indium gallium oxide (amorphous, 1 In per 5 Ga), Ga atom (neighbours O at 1.86, 1.89, 1.91, 2.03 and 2.08 Å; nearest metal Ga at 3.03 Å; 2.99 Å from the defect) at an O vacancy (charge +2; the missing O was bonded to 3 Ga; nearest metals Ga at 1.9 Å, Ga at 2.2 Å, Ga at 2.8 Å, Ga at 3.0 Å and Ga at 3.3 Å) by LAK on r2SCAN geometries (remark: such values missed their lab check; a learned potential made the glass; includes a lasting rearrangement of the glass) => ⁷¹Ga quadrupole coupling constant (C_Q) -21.4 MHz, quadrupolar asymmetry parameter η$_{Q}$ 0.46